First-principles data

PZT 50/50 (P4/mmm)
functional: r²SCAN+rVV10
E_form: -2.6 eV per atom

molybdenum(IV) sulfide, sheet
functional: PET-MAD-S 1.6 (machine-learned potential)
E_form: -0.8 eV per atom

ordered ZrSe0.75Te1.25 (Pm)
functional: PBE
remark: doubtful: it includes the strain energy of another functional's geometry
E_form: -1.0 eV per atom

ordered Hf0.25Zr0.75S2 (I-42m)
functional: PET-OMat-S (machine-learned potential)
E_form: -1.3 eV per atom

antiperovskite Ti3AlN
functional: LAK
E_form: -1.0 eV per atom

Al6S7 (P2_1/m)
functional: PBE
E_form: -0.8 eV per atom

Fe2AsCl (P-6m2)
functional: PET-OMat-S (machine-learned potential)
E_form: 0.0 eV per atom

BiSb3SeTe5 (Cm)
functional: MACE-MPA-0+D3(BJ) (machine-learned potential)
E_form: -0.1 eV per atom

PtCoFe6 (R-3m)
functional: PET-OMat-S (machine-learned potential)
E_form: -0.1 eV per atom

Fe3Pb (Fm-3m)
functional: PBE
E_form: 0.4 eV per atom

Ga4Br7 (R-3m)
functional: r²SCAN
E_form: -0.9 eV per atom

TiNiIn (Amm2)
functional: LDA
E_form: -0.2 eV per atom

PbAl2TiO6 (P-3m1)
functional: SevenNet-l3i5 (machine-learned potential)
E_form: -2.4 eV per atom

Sr2Zr2TeSe5 (Amm2)
functional: PBE
E_form: -1.4 eV per atom

ordered Ta0.5Nb0.5Ru (P4/mmm)
functional: PBEsol
E_form: -0.2 eV per atom

TaTiO4 (P2_1/c)
functional: PBE
E_form: -2.7 eV per atom

Ti2MnFe (P4/mmm)
functional: PBEsol
E_form: -0.4 eV per atom

LaScTe3 (P3m1)
functional: PBE+D3(BJ)
E_form: -1.1 eV per atom

Ag2ZnSnO4 (P-3m1)
functional: PBE
E_form: -0.7 eV per atom

YNi2CAs (Cmcm)
functional: PBE
E_form: -0.4 eV per atom

TiGe (P6_3/mmc)
functional: PBE
E_form: -0.4 eV per atom

ZnSiO3 (Pnma)
functional: SevenNet-0 (machine-learned potential)
E_form: -2.0 eV per atom
measured: ZnSiO3 (phase not stated): formation enthalpy -1260 kJ/mol (298 K)

PbCd5S2Se4 (Cm)
functional: LDA
remark: doubtful: it includes the strain energy of another functional's geometry
E_form: -0.5 eV per atom

Ga5P2As2Sb (I-4m2)
functional: PW91
remark: doubtful: it includes the strain energy of another functional's geometry
E_form: -0.3 eV per atom